Computed values

PBEsol+DMFT predicts that a slab model of the (110) surface of ordered MgZr<sub>0.5</sub>Ti<sub>0.5</sub> (~8 Å thick, outermost Mg replaced by Zn) has a calculated band gap of 0.0 eV.
DFT (PBEsol) predicts that TiVO<sub>4</sub> (C2/m) has a ΔH<sub>f</sub> of -2.8 eV/atom.
HSE12+SOC predicts that the (010) surface of BiSO3F (P21/m) (7.1 Å film) has a valence band maximum below the vacuum level of 7.5 eV.
DFT-LDA gives Ni5Al (P-62m) (remark: doubtful: it includes the strain energy of another functional's geometry) a ΔH<sub>f</sub> of -0.3 eV/atom.
DFT (r2SCAN) gives the (010) surface of Sr2ZnNBi (P21/m) (6.3 Å film) a γ<sub>surf</sub> of 0.8 J/m².
DFT (PBEsol) gives TaNiSi (10-10) (P-62m) (15.9 Å slab) a density of electronic states g(E) within roughly 0.2 eV on either side of the Fermi level of 0.780 states/eV per atom.
DD-r²SCANH predicts that Sr substituting for Ba (8-fold site) in Ba2Sc2O5 (P4/mmm) (1 in 8) has a calculated largest energy gap near the Fermi level of 3.765 eV and a calculated electronic gap between occupied and empty levels of 3.765 eV.
DFT (r2SCAN) predicts that CoV (Pm-3m) has a density of electronic states g(E) within roughly 0.4 eV on either side of the Fermi level of 0.675 states/eV per atom, a spin polarization around the Fermi energy of 72.09 % and a highest spin magnetic moment among all atomic sites of 1.548 μB.
hybrid DFT (HSE06) predicts that the (010) surface of strontium iron niobate (Sr<sub>2</sub>FeNbO<sub>6</sub>) (P2<sub>1</sub>/c) (8.3 Å slab) (remark: not the ground state) has a valence band maximum below the vacuum level of 6.3 eV.
DFT (r2SCAN) predicts that a Ge-for-Al substitution (GeAl) in CaCu<sub>2</sub>AlS<sub>4</sub> (I-42m) (1 out of 4) has an a of 6.301 Å, a c of 7.631 Å, a doped-site bond distance d<sub>avg</sub>, averaged over the 4 nearest neighbours of 2.226 Å and a change in cell volume per atom of 0.766 %.
hybrid DFT (HSE06) predicts that a neutral vacant Al site (VAl) (next to 4 P) in In<sub>3</sub>Al<sub>3</sub>P<sub>5</sub>Sb (Cm) (36 atoms per supercell, pure elements as reference) (remark: doubtful: it includes the strain energy of another functional's geometry) has a formation energy of 5.7 eV.
DFT (r2SCAN) gives a Zn-for-Ge substitution (ZnGe) in CaPtGeSi<sub>2</sub> (I4mm) (1 out of 9) an a of 4.268 Å, a c of 10.05 Å, a doped-site bond distance d<sub>avg</sub>, averaged over the 5 nearest neighbours of 2.548 Å and a change in cell volume per atom of -0.160 %.